DFT results

formula & symmetry & case & theory & remark & result \\
\hline
UCoAs2 & P4/nmm & - & MS-B86bl & - & density of states within about 0.2 eV of the Fermi level 1.872 states/eV per atom; spin polarisation near the Fermi level 39.10 %; largest spin moment on one atom 1.162 μB \\
rock salt cadmium telluride & #225 & +0.8% uniaxial strain along [001] & SCAN & - & density of states within about 0.2 eV of the Fermi level 0.436 states/eV per atom; mean Fermi velocity 5.312 10⁵ m/s \\
A15 Nb$_{3}$Au & - & -3.6% biaxial strain in the (001) plane & r²SCAN & - & density of states within about 0.2 eV of the Fermi level 1.264 states/eV per atom; energy relative to the unstrained cell 62.77 meV/atom; mean in-plane stress, positive in tension -16.61 GPa \\
hexagonal Ta$_{4}$GaGeC$_{2}$ & #187 & on the lattice of V4GaGeC2 & r²SCAN & - & density of states within about 0.2 eV of the Fermi level 0.287 states/eV per atom \\
rock salt gallium phosphide & - & - & WC+SOC & - & density of states within about 0.2 eV of the Fermi level 0.530 states/eV per atom; mean Fermi velocity 8.268 10⁵ m/s \\
orthorhombic RuIrCo$_{6}$ & #25 & - & r²SCAN & - & density of states within about 0.2 eV of the Fermi level 0.954 states/eV per atom; spin polarisation near the Fermi level -27.26 %; largest spin moment on one atom 1.859 μB \\
hexagonal NbIrSi & #189 & - & r²SCAN & - & density of states within about 0.2 eV of the Fermi level 0.725 states/eV per atom \\
rhombohedral ordered Mg$_{0.5}$Zn$_{0.5}$In & #166 & on the lattice of AgZnIn2 & DFT-LDA & doubtful: the k-mesh, or the interpolation on it, may be too coarse & density of states within about 0.2 eV of the Fermi level 0.317 states/eV per atom \\
Nb3TaMo4 & P4/mmm & - & GGA-PBEsol & - & density of states within about 0.2 eV of the Fermi level 0.632 states/eV per atom; shear modulus (Hill average) 87.26 GPa; Young's modulus (Hill average) 233.1 GPa; elastic constant C11 410.8 GPa; elastic constant C12 148.8 GPa; elastic constant C13 149.4 GPa \\
SnSi2 & P6/mmm & - & r2SCAN+SOC & - & density of states within about 0.2 eV of the Fermi level 0.511 states/eV per atom; mean Fermi velocity 11.61 10⁵ m/s \\
RhCu2Al4 & Cmmm & +2% biaxial strain in the (001) plane & GGA-PBEsol & - & density of states within about 0.2 eV of the Fermi level 0.244 states/eV per atom; mean in-plane stress, positive in tension 4.981 GPa \\
rhombohedral Fe$_{3}$CoSi$_{4}$ & #146 & +3.6% biaxial strain in the (0001) plane, other dimensions held & WC & - & density of states within about 0.2 eV of the Fermi level 0.801 states/eV per atom; spin polarisation near the Fermi level -15.39 %; largest spin moment on one atom 0.773 μB \\